Computed values

- O<sub>2</sub>* → 2O* step on Ru(0001) precovered with N,N'-dimethylacetamidinate (Me-amd) at 3.1 per nm², 1.59 nm² cell, Me-amd: N,N'-dimethylacetamidinate: RPBE//rev-vdW-DF2 (remark: not checked against measurements) Δ<sub>r</sub>E for separately adsorbed species -3.22 eV
- the reaction CH3CH* + O* → CH2CH* + OH* on Ir(100): optB88-vdW//rev-vdW-DF2 (remark: not checked against measurements) Δ<sub>r</sub>E for separately adsorbed species -0.38 eV
- MoO<sub>2</sub>I<sub>2</sub>* → MoO<sub>2</sub>I* + I* on the Si-terminated Mo<sub>5</sub>Si<sub>3</sub>(110) surface: r2SCAN+rVV10//rev-vdW-DF2 (remark: this method puts whole depositions too far uphill) Δ<sub>r</sub>E for separately adsorbed species -0.82 eV
- hydroxylated α-cristobalite SiO<sub>2</sub>(101) (single silanols, 4.9 OH/nm²), reaction O-SiHCl2* + OH → O-SiCl2(OH)* + H (ligand's substitution by a radical; following O-H* + SiHCl3 → O-SiHCl2* + HCl; the grafted Si is bonded to one O of the surface), 1.63 nm² supercell: RPBE//r2SCAN+rVV10 (remark: not checked against measurements) overall reaction energy ΔE (isolated reactants → isolated products) -1.57 eV
- HCOOH(a) → COOH(a) + H(a) on Rh(111) precovered with 1.3 hexafluoroacetylacetonato ligands/nm², 1.57 nm² cell, hfac: hexafluoroacetylacetonate: optB88-vdW//rev-vdW-DF2 (remark: not checked against measurements) Δ<sub>r</sub>E for separately adsorbed species -0.52 eV
- the reaction Al(CH3CH(CH2)CH3)(Cp)* → Al(CH3CH(CH2)CH3)* + (Cp)* on Al/Cu-terminated θ-CuAl2(101): rev-vdW-DF2 (remark: this method puts whole depositions too far uphill) Δ<sub>r</sub>E for separately adsorbed species -0.13 eV
- dissociation of adsorbed SiCl<sub>2</sub>F into adsorbed SiCl<sub>2</sub> and F on the Co/Si-terminated CoSi<sub>2</sub>(110) surface: rev-vdW-DF2 (remark: not checked against measurements) Δ<sub>r</sub>E for separately adsorbed species 0.29 eV
- reaction ZrF4* + Al* → ZrF3* + AlF* on Al-terminated D023-ZrAl3(110): r2SCAN+rVV10//rev-vdW-DF2 (remark: this method puts whole depositions too far uphill) Δ<sub>r</sub>E for separately adsorbed species 1.02 eV
- ZnF<sub>2</sub>(110) with an extra ZnF<sub>2</sub> formula unit, ligand transfer F* + HCl → Cl* + HF, which hands Cl to the added Zn atom (originally bonded to 5 F), 1.65 nm² surface cell: r2SCAN+rVV10 (remark: not checked against measurements; the product has a lower form) reaction energy from the most stable bound state found to the separated products 1.14 eV
- Ni(CH<sub>2</sub>CHCH<sub>2</sub>)* → Ni(CH<sub>2</sub>CHCH)* + H* on the Ni/Si-terminated NiSi(010) surface (lattice parameters b < a < c): RPBE//rev-vdW-DF2 (remark: this method puts whole depositions too far uphill) Δ<sub>r</sub>E for separately adsorbed species 0.22 eV
- amorphous Si4O5N2, reaction Si-O + H2 → Si-H + H-O of one molecule with one Si-O bond, mean over 3 typical bonds: PBE0-D3(BJ) on r2SCAN+rVV10 geometries (remark: the same calculation in r2SCAN+rVV10 missed its lab check on reaction energies; a learned potential made the glass; at some sites the attacked bond doesn't fully break) overall reaction energy from the free gas molecule and guest-free glass to the product (negative if downhill) 1.95 eV
- otherwise clean InN(10-10) surface, reaction Al(CH3)2* + H* → AlCH3* + CH4(g) (elimination from an adsorbed fragment; the group's CH3 leaves with the other site's H) at two bonded surface atoms (In-H and N-Al(CH3)2), 1.61 nm² surface cell: rev-vdW-DF2//r2SCAN+rVV10 (remark: not checked against measurements; the initial surface has a lower form; the surface rearranged as it relaxed) reaction energy ΔE<sub>r</sub> to the isolated products -0.39 eV, reaction energy ΔE before by-product desorption, products adsorbed -0.55 eV
- β-Si3N4(0001) with 6.0 NH2 and 6.0 NH per nm², reaction N-SiH2(NEt2)* + NH2 → N-SiH(NH2)(NEt2)* + H (ligand's substitution by a radical; following N-H* + SiH2(NEt2)2 → N-SiH2(NEt2)* + HNEt2; the grafted Si is bonded to one NH of the surface), 1.50 nm² cell: HSE06-D3(BJ)//r2SCAN+rVV10 (remark: not checked against measurements) reaction energy ΔE, separated reactants → separated products -0.81 eV, reaction energy to the adsorbed product state, referenced to the separated reactants, before desorption -0.85 eV, E<sub>des</sub> of the gaseous product 0.04 eV
- (111) surface of germanium with one H atop every top-layer Ge atom, etch step (*Ge)SiF3 + F(g) → *Ge• + SiF4(g) (F• breaking the last Si-Ge back bond, from the Si side), 1.25 nm² surface cell: HSE06-D3(BJ)//r2SCAN+rVV10 (remark: not checked against measurements; its electronic state is in doubt) overall reaction energy, separated reactants to separated products -3.44 eV, reaction energy to the adsorbed products, referenced to the separated reactants, excluding desorption -3.69 eV, desorption energy (E<sub>des</sub>) of the gas-phase product 0.24 eV
- HCOOH* dissociation to COOH* and H* on the Mo(110) surface at a Cp precoverage of 2.3 nm⁻², surface cell area 1.75 nm²: optB88-vdW//rev-vdW-DF2 (remark: not checked against measurements) Δ<sub>r</sub>E for separately adsorbed species -0.47 eV
- dissociation of adsorbed CH<sub>3</sub>CH<sub>2</sub>CH<sub>2</sub>CH into adsorbed CH<sub>3</sub>CH<sub>2</sub>CH<sub>2</sub>C and H on the Al/Ru-terminated RuAl(110) surface: RPBE//rev-vdW-DF2 (remark: not checked against measurements) Δ<sub>r</sub>E for separately adsorbed species -0.74 eV